First-principles data

When the copper (111)/alumina (01−12) (corundum structure) interface is calculated with r2SCAN+rVV10, the interlayer distance at the interface is 2.10 Å.
We ran r2SCAN+rVV10 on the thallium (0001)/silica (110) (rutile structure) interface and found that its interlayer distance at the interface is 2.38 Å.
When the titanium nitride (001)/lanthanum scandate (001) (orthorhombic perovskite type) interface is calculated with r2SCAN+rVV10, the interlayer distance at the interface is 2.07 Å.
When the gold (001)/alumina (100) (β-gallia structure) interface is calculated with r2SCAN+rVV10, the interlayer distance at the interface is 2.84 Å.
We ran r2SCAN+rVV10 on Ag(001) on LaAlO3(10−10) (rhombohedral perovskite structure) and found that its interlayer distance at the interface is 1.88 Å.
When the nickel (111)/beryllium oxide (10−10) (wurtzite type) interface is calculated with r2SCAN+rVV10, the interlayer distance at the interface is 2.14 Å.
When the platinum (001)/hafnium oxide (−111) (baddeleyite structure) interface is calculated with r2SCAN+rVV10, the interlayer distance at the interface is 1.58 Å.
We ran r2SCAN+rVV10 on the vanadium (110)/strontium hafnate (001) (orthorhombic perovskite type) interface and found that its interlayer distance at the interface is 1.39 Å.
We ran r2SCAN+rVV10 on the palladium (001)/sodium chloride (001) (rock salt type) interface and found that its interlayer distance at the interface is 2.64 Å.
We ran r2SCAN+rVV10 on Ag(001) on HfGeO4(001) (scheelite structure) and found that its interlayer distance at the interface is 2.31 Å.
We ran r2SCAN+rVV10 on the cadmium (0001)/calcium fluoride (111) (fluorite type) interface and found that its interlayer distance at the interface is 2.92 Å.
We ran r2SCAN+rVV10 on Ag(111) on SrF2(111) (fluorite structure) and found that its interlayer distance at the interface is 2.61 Å.